First-principles data

Crystal & Symmetry & Case & Theory & Remark & Result & experimental value \\
\hline
Rb2ZnH4 & Pnma & - & hybrid DFT (HSE06) & - & ε_inf 2.87; refractive index 1.69; birefringence 0.004; reflectivity below the band gap 0.066; clamped-ion polarisability 11.8 Å³ per formula unit & - \\
Cu3VTe2Se2 & Cmm2 & - & r2SCAN + SOC & The undoped crystal's own electrons and holes change the coefficient by 10 μV/K or more up to 10¹⁸ per cm³ at 600 K and up to 10¹⁹ at 900 K, and the second set's often at heavier doping and lower temperature too. Those values hang on the gap, and on giving electrons and holes the same relaxation time. r2SCAN usually makes a gap too narrow & intrinsic Seebeck coefficient at 600 K with DOS scattering 534 μV K⁻¹; intrinsic Seebeck coefficient at 900 K with DOS scattering 351 μV K⁻¹ & - \\
KAgO & I4/mmm & - & DFT (r2SCAN) & - & root-mean-square displacement of K along one axis at 298 K 0.132 Å; root-mean-square displacement of Ag along one axis at 298 K 0.125 Å; root-mean-square displacement of O along one axis at 298 K 0.125 Å & - \\
LiTlHPO3 & C2 & - & r2SCAN+rVV10 and r2SCAN & - & second-order elastic constant C46 -2.4 GPa & - \\
TlTbS2 & R-3m & - & r2SCAN + SOC & - & intrinsic S at 900 K 446 μV K⁻¹ & - \\
La2Pt2O5 & P4_2/m & at 300 kelvin & DFT (r2SCAN) & - & cubic force at classical thermal amplitudes (% of harmonic) 16; percent 4-phonon contribution to τ⁻¹ of heat-carrying phonons 4; percentage of lattice thermal conductivity from wave-like tunnelling 3 & - \\
thortveitite (Sc2Si2O7) & - & - & DFT (r2SCAN) & - & ε_inf 3.33; vibrational part of the static dielectric constant 6.44; refractive index 1.83; birefringence 0.077; reflectivity below the band gap 0.085; clamped-ion polarisability 13.2 Å³ per formula unit & refractive index = 1.809 (thortveitite, single crystal, at 589 nm, greatest principal value) \\
Ti3Ni4Sb4 & I-42m & at 300 kelvin & DFT (r2SCAN) & - & ω at 50% κph accumulation 54 cm⁻¹; ω at 90% κph accumulation 108 cm⁻¹ & - \\
Ba2GaTaO6 & Fm-3m & p-type carriers & HSE06 + SOC & - & 900 K Seebeck coefficient when doped to 1e+18 carriers per cubic centimeter 858 μV K⁻¹; 900 K Seebeck coefficient when doped to 1e+19 carriers per cubic centimeter 660 μV K⁻¹; 900 K Seebeck coefficient when doped to 1e+20 carriers per cubic centimeter 462 μV K⁻¹; 900 K Seebeck coefficient when doped to 1e+21 carriers per cubic centimeter 265 μV K⁻¹ & - \\
HfSnS3 & Pnma & p-type carriers & HSE06 + SOC & - & 600 K Seebeck coefficient when doped to 1e+18 carriers per cubic centimeter 583 μV K⁻¹; 600 K Seebeck coefficient when doped to 1e+19 carriers per cubic centimeter 385 μV K⁻¹; 600 K Seebeck coefficient when doped to 1e+20 carriers per cubic centimeter 196 μV K⁻¹; 600 K Seebeck coefficient when doped to 1e+21 carriers per cubic centimeter 52 μV K⁻¹ & - \\
SrZnTi2O6 & C2/c & - & DFT (r2SCAN) & without LO-TO splitting & highest optical phonon frequency at Γ 854 cm⁻¹ & - \\
Zn2TeSe & Cm & at 600 kelvin & r2SCAN+rVV10 & - & lattice component of thermal conductivity (κl) 4.7 W/m-K; isotopically pure lattice thermal conductivity 4.8 W/m-K; lattice thermal conductivity including grain-boundary scattering (100 nm grains) 2.9 W/m-K; lattice component of thermal diffusivity 2.9 mm²/s; ρc_v 1.63 MJ/(m³ K); heat-capacity-weighted anharmonic phonon linewidth as a percentage of frequency 2.8 & - \\